Task: estimate the HSE06 result for Lu2Cu2O5 (Pna21) (remark: the magnetic order is undecided).
Answer: magnetic moment per atom 0.0 μB per atom

Task: estimate the band alignment in G0W0 (on r2SCAN's bands) result for the (110) surface of Ga2GeTe (I-42d).
Answer: IP (G0W0) 5.38 eV and EA (G0W0, most stable surface) 4.20 eV

Q: What does DD-RSH-CAM give for Mg2NCl (R-3m)?
A: The theoretical DD-RSH-CAM band gap is 4.55 eV.

Task: estimate the HSE06 result for Rb2Pt(CN)4 (Imma).
Answer: theoretical minimum direct band gap 3.19 eV